Mo2SeTe3 in P3m1, no. 156 by r2SCAN+D3(BJ) => average volume per atom 24.1 A^3/atom
CdMgTe2 in P3m1, no. 156 by PET-OMat-S+D3(BJ) (machine-learned potential) => average volume per atom 33.9 A^3/atom